Computed values

1. H-saturated Si(100)-2×1 (two H per dimer, one on each Si), band of the rock of CH2 bonded to C and N (mixed with the rock of CH3 bonded to C; one mode per cell) at the reacting site after the step Si-H* + Hf(NEtMe)4 → Si-NEtMe* + HfH(NEtMe)3, supercell cross-section 1.2 nm²: rev-vdW-DF2 (remark: not checked against measurements; the product may have lower forms) infrared intensity (per cell, field normal to the surface) 1.3 km/mol
2. amorphous SiO2 with 4.1 OH per nm², band of the antisymmetric C-H stretch of CH3 bonded to Si (4 modes per cell) at the reacting site before the step O-H* + O-SiMe2(NMe2)* → (O)2SiMe2* + HNMe2 (earlier: SiMe2(NMe2)2 binds at O-H and loses NMe2 as HNMe2), 1.5 nm² cell: PBEsol (remark: not checked against measurements; one small patch, and a learned potential made the glass) infrared intensity (per cell, field normal to the surface) 4.2 km/mol